hexagonal NbSi₂ (0001)/hexagonal Zn (0001) by r²SCAN+rVV10 → separation work 2.10 J/m², smallest cross-interface atomic separation 2.43 Å, contact potential difference (CPD) -0.22 eV
orthorhombic Mo₂C (111)/tetragonal InBi (001) by r²SCAN+rVV10 → separation work 2.20 J/m², smallest cross-interface atomic separation 2.78 Å, contact potential difference (CPD) -0.25 eV
film of monoclinic SrAl₄O₇ (100) on tetragonal MgH₂ (101) by r²SCAN+rVV10 with HSE06 band edges → valence band step from MgH₂ to SrAl₄O₇ -0.41 eV, conduction band step from MgH₂ to SrAl₄O₇ 0.30 eV
monoclinic TaAs₂ (20-1)/triclinic HfZrO₄ (101) [baddeleyite (-101)] by r²SCAN+rVV10 → smallest cross-interface atomic separation 2.04 Å, interfacial dipole shift 0.80 eV